## KNi(SO₄)F in Pna2₁, orthorhombic
r²SCAN+U results
ΔE_f: -1.96 eV/atom

## NiIr₂S₄ in Fd-3m, cubic
r2SCAN results
ΔE_f: -0.48 eV/atom